First-principles data

According to GGA-PBEsol, Ti$_{5}$Mo$_{2}$C$_{3}$N$_{4}$ [Cm] ((001) plane strained biaxially by +3%, remaining dimensions unchanged) (remark: doubtful) has an E(ε) − E(0) of 34.32 meV/atom. According to MACE-MPA-0 (machine-learned potential), tungsten semicarbide (W$_{2}$C) [Pbcn] ((001) in-plane biaxial strain of -1.6%) has an E(ε) − E(0) of 11.12 meV/atom and an average in-plane stress (tensile positive) of -8.941 GPa. According to PET-OMat-S (machine-learned potential), MnFe$_{3}$Ge$_{8}$ [C222] (ε = +2% along [010], all other strain components zero) has an E(ε) − E(0) of 3.742 meV/atom and a σ (uniaxial, tension positive) of 3.961 GPa. At the PET-OMat-S (machine-learned potential) level, YScB$_{2}$O$_{6}$ [R$\bar{3}$] ((0001) in-plane biaxial strain of +2%) shows an E(ε) − E(0) of 7.713 meV/atom and an average in-plane stress (tensile positive) of 5.491 GPa. At the GGA-PBEsol level, InAlO3 [R3c] (+2.25% biaxial strain in the (0001) plane) shows an E(ε) − E(0) of 13.84 meV/atom and an average in-plane stress (tensile positive) of 9.681 GPa. At the DFT-LDA level, NaMgAs [P4/nmm] (ε = -1.5% along [100], all other strain components zero) shows an E(ε) − E(0) of 1.364 meV/atom and a σ (uniaxial, tension positive) of -1.342 GPa. According to r²SCAN, KAlRu$_{2}$O$_{6}$ [Imm2] ((001) in-plane biaxial strain of -0.5%) has an E(ε) − E(0) of 0.564 meV/atom and an average in-plane stress (tensile positive) of -1.466 GPa. At the PET-OMat-S (machine-learned potential) level, Ag$_{2}$InGaS$_{4}$ [I$\bar{4}$] (-2.4% uniaxial deformation along [001]) shows an E(ε) − E(0) of 1.055 meV/atom and a σ (uniaxial, tension positive) of -0.604 GPa.